First-principles data

Ni5Si3 (P63/mcm), (11-22) surface, no spin by DFT-r2SCAN → workfunction 4.87 eV
KPb3Te4 (221) surface (No. 65), different surface termination by r2SCAN+rVV10 → surface formation energy 0.36 J/m2
ZrNb2 (I4/mmm), (101) surface by DFT-r2SCAN → workfunction 3.62 eV
BiCd4O(BO3)3 (010) surface (No. 8), atoms: as cut by band alignment in G0W0 (on r2SCAN's bands) (remark: a learned potential puts a cut that couldn't be used 0.59 J/m² lower) → G₀W₀ ionisation potential (IP) 8.65 eV, E_vac − E_CBM (G_0W_0) 4.61 eV